- bare Mo(110) as against amorphous SiO2 with 4.1 × 10¹⁴ OH/cm², initial uptake of bis(diethylamino)silane after the inhibitor aniline (100 Pa; a full layer wherever it stays), 10 Pa precursor partial pressure: transition-state theory on r2SCAN+rVV10 (no better than guessing on published processes) (remark: this method missed its lab check on sticking probabilities; first steps on ideal surfaces, not a film's selectivity; one patch of a glass that a learned potential made; the reference surface relaxed to a lower form; the slab has a lower form; this approach missed its lab check on selectivity; uptake on Mo(110) may be too high) log10 of the uptake rate ratio of Mo(110) to SiO2 at 150 °C -18.6, log10 of the uptake rate ratio of Mo(110) to SiO2 at 250 °C -15.2, log10 of the uptake rate ratio of Mo(110) to SiO2 at 350 °C -12.6